{"compound": "molybdenum borosilicide (T2)", "system": "at the r2SCAN equilibrium geometry", "method": "LAK + Boltzmann transport with a constant relaxation time", "remark": "the same calculation in r2SCAN missed its lab check on Hall coefficients for a constant mean free path", "ordinary RH (B ∥ a, B → 0, 295 K) [×10⁻¹⁰ m³/C]": -0.735, "low-field ordinary Hall coeff. (295 K, B ∥ c, n-type negative) [×10⁻¹⁰ m³/C]": -2.87, "directionally averaged low-field Hall coefficient R0 at T = 295 K [×10⁻¹⁰ m³/C]": -1.45}
{"compound": "clean Cu(111) surface", "system": "reaction HfCp2Cl2 → Hf(C5H5)2Cl* + Cl* (HfCp2Cl2 = dichlorobis(cyclopentadienyl)hafnium) at a full inhibitor layer of acetylacetone (enol) (bound by Hacac → C5H7O2* + ½ H2; 2.7 per nm²), less one molecule per cell,, supercell area of 1.48 nm²", "method": "optB88-vdW//r2SCAN+rVV10", "remark": "not checked against measurements; a lower path may exist; the inhibitors move aside, over an unknown barrier", "transition-state energy relative to the separated reactants [eV]": -0.34, "activation energy from the adsorbed state [eV]": 0.84, "TS energy on the inhibited surface relative to that on the uninhibited surface, each at its best site [eV]": 0.00}
{"compound": "ruthenium monoaluminide (RuAl)", "space_group": "Pm-3m", "system": "substrate-free layer, 2.95 nm thick, parallel to the (110) plane, thickness of 14 atomic planes", "method": "r²SCAN", "remark": "magnetic here, unlike the bulk, perhaps spuriously; functionals differ widely on its moments", "N(EF) [states/(eV atom)]": 0.779}
{"compound": "otherwise clean Ge(001)-(2×1) surface", "system": "reaction I* + H* → HI(g) (recombinative desorption) at facing atoms of two dimer rows (Ge-I and Ge-H), surface supercell of 2.56 nm²", "method": "RPBE//r2SCAN+rVV10", "remark": "not checked against measurements", "ΔE to the non-interacting products (reaction energy) [eV]": 1.24}
{"compound": "a-InGaZnO4 (cooling rate 270 K/ps)", "system": "Ga atom (bonded to 4 O at 1.84 to 1.88 Å), defect-free quenched configuration #1", "method": "LAK on r2SCAN geometries", "remark": "such values missed their lab check; a learned potential made the glass", "C_Q (e²qQ/h) of ⁷¹Ga [MHz]": 22.6}
{"compound": "gaseous TiCl2(OEt)", "system": "name: dichloro(ethoxo)titanium", "method": "B2GP-PLYP-D3(BJ)//ωB97X-D3(BJ)", "remark": "not checked against measurements", "vertical IP [eV]": 8.08, "AIE [eV]": 7.82, "EA_v [eV]": 0.70, "AEA [eV]": 1.20, "vertical detachment energy (VDE) of the anion [eV]": 1.66}
{"compound": "the gas-phase ligand exchange Ni(CH2CHCH2)2 + Si2H6 → NiH(CH2CHCH2) + CH2CHCH2SiH2SiH3", "method": "transition-state theory with Eckart tunneling on r2SCAN-D4//ωB97X-D3(BJ)", "remark": "not checked against measurements", "log10 of the bimolecular rate constant in cm³/(molecule·s) at 100 °C (high-pressure limit)": -29.7, "log10 of the bimolecular rate constant in cm³/(molecule·s) at 200 °C (high-pressure limit)": -24.9, "log10 of the bimolecular rate constant in cm³/(molecule·s) at 300 °C (high-pressure limit)": -21.8, "log10 of the bimolecular rate constant in cm³/(molecule·s) at 400 °C (high-pressure limit)": -19.7}
{"compound": "amorphous Al2O3 with 7.2 OH/nm²", "system": "reaction O-H* + Si(nPr)Cl3 → O-Si(nPr)Cl2* + HCl (Si(nPr)Cl3 = trichloro(propyl)silane), supercell area of 1.11 nm²", "method": "HSE06-D3(BJ)//r2SCAN+rVV10", "remark": "r2SCAN+rVV10 missed its lab check on barriers; one patch of a glass that a learned potential made; other bonds change too; the slab has a lower form", "transition-state energy relative to the separated reactants [eV]": -0.90}